DFT results

ωB97M-V/SMD//B3LYP-D4 predicts that the aqueous cleavage of the Si-Si bond of Si(OH)3-SiH3 (a cluster model of silicon) by HF (no further explicit waters, etchant at 1 mol/L, direct path with no adduct) (remark: this method missed its lab check) has a gas-phase electronic contribution to ΔG‡ at 25 °C of 116.8 kJ/mol, a ΔΔG‡_solv (continuum model, 25 °C) of 15.1 kJ/mol, a ZPE correction to the activation free energy at 25 °C of -0.2 kJ/mol, a ΔH_therm contribution to ΔG‡(25 °C) of -3.2 kJ/mol and an entropic contribution (−TΔS‡) to the Gibbs free energy of activation at 25 °C of 34.9 kJ/mol.
ωB97M-V/SMD//B3LYP-D4 gives the aqueous cleavage of the Si-O bond of Si(CH(CH3)2)(OH)2-OSiH3 (a cluster model of a low-k film or a silane's monolayer) by OH⁻ (3 additional explicit water molecules, 1 M etchant, associative mechanism) (remark: this method missed its lab check) a gas-phase electronic contribution to ΔG‡ at 25 °C of 52.1 kJ/mol, a ΔΔG‡_solv (continuum model, 25 °C) of 3.0 kJ/mol, a ZPE correction to the activation free energy at 25 °C of -2.0 kJ/mol, a ΔH_therm contribution to ΔG‡(25 °C) of -2.9 kJ/mol and an entropic contribution (−TΔS‡) to the Gibbs free energy of activation at 25 °C of 6.8 kJ/mol.
ωB97M-V/SMD//B3LYP-D4 gives the silicon nitride wet-etch step in which aqueous HF with acetic acid breaks the Si-N bond of the model cluster Si(NH2)2(OH)-NHSiH3 (explicit solvation by 3 extra waters, 1 molar etchant in preassociated form, associative channel) (remark: this method missed its lab check; probably overstates the barrier, as another protonated group would leave first; a lower path may exist; ωB97M-V's Si-N barriers are far below those from measured etch rates) a gas-phase electronic contribution to ΔG‡ at 25 °C of 141.9 kJ/mol, a ΔΔG‡_solv (continuum model, 25 °C) of -75.0 kJ/mol, a ZPE correction to the activation free energy at 25 °C of -4.3 kJ/mol, a ΔH_therm contribution to ΔG‡(25 °C) of -8.0 kJ/mol and an entropic contribution (−TΔS‡) to the Gibbs free energy of activation at 25 °C of 15.7 kJ/mol.
ωB97M-V/SMD//B3LYP-D4 gives the breaking of the Ge-O bond in a cluster model of GeO2, Ge(OGeH3)(OH)2-OGeH3, on reaction with HCl in the aqueous phase (explicit solvation by 3 extra waters, 1 molar etchant in preassociated form, associative channel) (remark: this method missed its lab check) a gas-phase electronic contribution to ΔG‡ at 25 °C of -117.9 kJ/mol, a ΔΔG‡_solv (continuum model, 25 °C) of 76.0 kJ/mol, a ZPE correction to the activation free energy at 25 °C of 8.2 kJ/mol, a ΔH_therm contribution to ΔG‡(25 °C) of 2.4 kJ/mol and an entropic contribution (−TΔS‡) to the Gibbs free energy of activation at 25 °C of 51.0 kJ/mol.
ωB97M-V/SMD//B3LYP-D4 predicts that the wet-chemical oxidation of the Si-Ge bond in native-oxide-capped SiGe (Si(OSiH3)3-GeH3 cluster) by aqueous H2O2 (3 additional explicit water molecules, 1 M etchant, stepwise oxidation) (remark: this method missed its lab check; ωB97M-V's barriers for Ge and SiGe are far above those from measured etch rates) has a gas-phase electronic contribution to ΔG‡ at 25 °C of 37.3 kJ/mol, a ΔΔG‡_solv (continuum model, 25 °C) of 12.6 kJ/mol, a ZPE correction to the activation free energy at 25 °C of -4.5 kJ/mol, a ΔH_therm contribution to ΔG‡(25 °C) of -2.5 kJ/mol and an entropic contribution (−TΔS‡) to the Gibbs free energy of activation at 25 °C of 64.6 kJ/mol.
ωB97M-V/SMD//B3LYP-D4 gives the aqueous SiH2(NH2)-NHSiH3 + H2O reaction assisted by H3PO4 (Si–N cleavage, cluster model of hydrogen-rich nitride or polysilazane) (3 additional explicit water molecules, 1 M etchant, associative mechanism) (remark: this method missed its lab check; probably overstates the barrier, as another protonated group would leave first; ωB97M-V's Si-N barriers are far below those from measured etch rates) a gas-phase electronic contribution to ΔG‡ at 25 °C of 66.0 kJ/mol, a ΔΔG‡_solv (continuum model, 25 °C) of -25.8 kJ/mol, a ZPE correction to the activation free energy at 25 °C of -8.4 kJ/mol, a ΔH_therm contribution to ΔG‡(25 °C) of -3.4 kJ/mol and an entropic contribution (−TΔS‡) to the Gibbs free energy of activation at 25 °C of 5.9 kJ/mol.
ωB97M-V/SMD//B3LYP-D4 gives the reaction in water of the H2F3⁻ anion with the silicon nitride model compound Si(NH2)3-NHSiH3 to break the Si–N bond (3 additional explicit water molecules, 1 M etchant, associative mechanism) (remark: this method missed its lab check; probably overstates the barrier, as another protonated group would leave first; ωB97M-V's Si-N barriers are far below those from measured etch rates) a gas-phase electronic contribution to ΔG‡ at 25 °C of 45.3 kJ/mol, a ΔΔG‡_solv (continuum model, 25 °C) of -11.2 kJ/mol, a ZPE correction to the activation free energy at 25 °C of -1.2 kJ/mol, a ΔH_therm contribution to ΔG‡(25 °C) of -4.4 kJ/mol and an entropic contribution (−TΔS‡) to the Gibbs free energy of activation at 25 °C of 10.6 kJ/mol.
ωB97M-V/SMD//B3LYP-D4 predicts that the oxidation of the Si-Si bond in the silicon cluster model SiH2(OH)-SiH(SiH3)2 by H2O2 in aqueous solution (3 additional explicit water molecules, 1 M etchant, stepwise oxidation) (remark: this method missed its lab check) has a gas-phase electronic contribution to ΔG‡ at 25 °C of -14.1 kJ/mol, a ΔΔG‡_solv (continuum model, 25 °C) of 45.1 kJ/mol, a ZPE correction to the activation free energy at 25 °C of 3.3 kJ/mol, a ΔH_therm contribution to ΔG‡(25 °C) of -2.2 kJ/mol and an entropic contribution (−TΔS‡) to the Gibbs free energy of activation at 25 °C of 58.9 kJ/mol.
ωB97M-V/SMD//B3LYP-D4 predicts that the aqueous cleavage of the Si-Si bond of SiF-Si under the dimer of a nine-atom cage cut from Si(100) and capped with H (a cluster model of silicon) by F⁻ (3 additional explicit water molecules, 1 M etchant, associative mechanism) (remark: this method missed its lab check; rough, as its top isn't a saddle) has a gas-phase electronic contribution to ΔG‡ at 25 °C of -92.5 kJ/mol, a ΔΔG‡_solv (continuum model, 25 °C) of 92.7 kJ/mol, a ZPE correction to the activation free energy at 25 °C of 4.2 kJ/mol, a ΔH_therm contribution to ΔG‡(25 °C) of -0.2 kJ/mol and an entropic contribution (−TΔS‡) to the Gibbs free energy of activation at 25 °C of 58.4 kJ/mol.
ωB97M-V/SMD//B3LYP-D4 predicts that the rupture of the SiF-Si backbond by HF2⁻ in an aqueous medium at a dimer of Si(100) modeled as a Si9 cage with H termination (3 additional explicit water molecules, 1 M etchant, associative mechanism) (remark: this method missed its lab check; rough, as its top isn't a saddle; B3LYP-D4 and ωB97M-V disagree, so the saddle may be misplaced) has a gas-phase electronic contribution to ΔG‡ at 25 °C of -68.1 kJ/mol, a ΔΔG‡_solv (continuum model, 25 °C) of 83.0 kJ/mol, a ZPE correction to the activation free energy at 25 °C of 1.0 kJ/mol, a ΔH_therm contribution to ΔG‡(25 °C) of 4.4 kJ/mol and an entropic contribution (−TΔS‡) to the Gibbs free energy of activation at 25 °C of 45.0 kJ/mol.
ωB97M-V/SMD//B3LYP-D4 predicts that the aqueous cleavage of the Si-C bond of Si(OH)3-C≡CH (a cluster model of a low-k film, as made or after a plasma) by OH⁻ (3 additional explicit water molecules, 1 M etchant, associative mechanism) (remark: this method missed its lab check) has a gas-phase electronic contribution to ΔG‡ at 25 °C of 46.8 kJ/mol, a ΔΔG‡_solv (continuum model, 25 °C) of 1.7 kJ/mol, a ZPE correction to the activation free energy at 25 °C of -1.0 kJ/mol, a ΔH_therm contribution to ΔG‡(25 °C) of -3.1 kJ/mol and an entropic contribution (−TΔS‡) to the Gibbs free energy of activation at 25 °C of 10.6 kJ/mol.
ωB97M-V/SMD//B3LYP-D4 gives neutral Hf–O bond hydrolysis in Hf(OH)2F–OHf(OH)3 (HfO2 cluster model) in water (+3 explicit H2O, pure H2O, hydrolysis) (remark: this method missed its lab check; the metal has fewer neighbors than in many solids, so may react far more easily than its film; the metal may hold too few waters; ωB97M-V's barriers on metals are below measured ones; forms with a further bridge, which can be much lower, were left out) a gas-phase electronic contribution to ΔG‡ at 25 °C of 102.1 kJ/mol, a ΔΔG‡_solv (continuum model, 25 °C) of -46.1 kJ/mol, a ZPE correction to the activation free energy at 25 °C of -1.4 kJ/mol, a ΔH_therm contribution to ΔG‡(25 °C) of -3.6 kJ/mol and an entropic contribution (−TΔS‡) to the Gibbs free energy of activation at 25 °C of 8.4 kJ/mol.
ωB97M-V/SMD//B3LYP-D4 gives Si–N bond cleavage by HF together with H3O⁺ in the silicon nitride cluster model Si(NHSiH3)2(NH2)-NH2 in aqueous solution (explicit solvation by 3 extra waters, 1 molar etchant in preassociated form, associative channel) (remark: this method missed its lab check; rough, as its top isn't a saddle; ωB97M-V's Si-N barriers are far below those from measured etch rates) a gas-phase electronic contribution to ΔG‡ at 25 °C of 41.8 kJ/mol, a ΔΔG‡_solv (continuum model, 25 °C) of 21.3 kJ/mol, a ZPE correction to the activation free energy at 25 °C of -16.9 kJ/mol, a ΔH_therm contribution to ΔG‡(25 °C) of 6.0 kJ/mol and an entropic contribution (−TΔS‡) to the Gibbs free energy of activation at 25 °C of -14.5 kJ/mol.
ωB97M-V/SMD//B3LYP-D4 gives Si–Si scission by H2O(l) at SiH2-Si in a Si(100) cluster model (edge site, H-terminated Si10 cage) (model with 3 extra explicit waters, reacting directly in pure water without forming an adduct) (remark: this method missed its lab check; rough, as its top isn't a saddle) a gas-phase electronic contribution to ΔG‡ at 25 °C of 154.5 kJ/mol, a ΔΔG‡_solv (continuum model, 25 °C) of -76.2 kJ/mol, a ZPE correction to the activation free energy at 25 °C of -0.3 kJ/mol, a ΔH_therm contribution to ΔG‡(25 °C) of -0.3 kJ/mol and an entropic contribution (−TΔS‡) to the Gibbs free energy of activation at 25 °C of 43.9 kJ/mol.
ωB97M-V/SMD//B3LYP-D4 predicts that acid attack by aqueous H3O⁺ on the silicon nitride model cluster Si(NH2)2(OH)-N(SiH3)2 with hydrolysis of its Si–N bond (3 additional explicit water molecules, 1 M etchant, associative mechanism) (remark: this method missed its lab check; probably overstates the barrier, as another protonated group would leave first; ωB97M-V's Si-N barriers are far below those from measured etch rates) has a gas-phase electronic contribution to ΔG‡ at 25 °C of 100.1 kJ/mol, a ΔΔG‡_solv (continuum model, 25 °C) of -28.5 kJ/mol, a ZPE correction to the activation free energy at 25 °C of -7.9 kJ/mol, a ΔH_therm contribution to ΔG‡(25 °C) of -7.7 kJ/mol and an entropic contribution (−TΔS‡) to the Gibbs free energy of activation at 25 °C of 17.5 kJ/mol.
ωB97M-V/SMD//B3LYP-D4 predicts that Si-O bond scission in Si(CH3)3-OSiH3 (low-k SiCOH cluster model) by aqueous F⁻ in the presence of NH4⁺ (explicit solvation by 3 extra waters, 1 molar etchant in preassociated form, associative channel) (remark: this method missed its lab check) has a gas-phase electronic contribution to ΔG‡ at 25 °C of -7.8 kJ/mol, a ΔΔG‡_solv (continuum model, 25 °C) of 24.8 kJ/mol, a ZPE correction to the activation free energy at 25 °C of 8.6 kJ/mol, a ΔH_therm contribution to ΔG‡(25 °C) of -0.8 kJ/mol and an entropic contribution (−TΔS‡) to the Gibbs free energy of activation at 25 °C of 56.1 kJ/mol.